## InP [F-43m, no. 216], intrinsic Frank partial, Burgers vector 1/3⟨111⟩, line along ⟨110⟩, fault plane (111), lowest core structure found, dipole array with cores 18 Å apart
r²SCAN results
remark: not checked against measurements
smallest In-P bond distance at the P core of the dislocation: 2.50 Å
largest In–P bond distance at the P core: 3.06 Å
length of the shortest phosphorus-phosphorus bond at the P core: 2.23 Å
length of the most extended phosphorus–phosphorus bond at the phosphorus core: 2.26 Å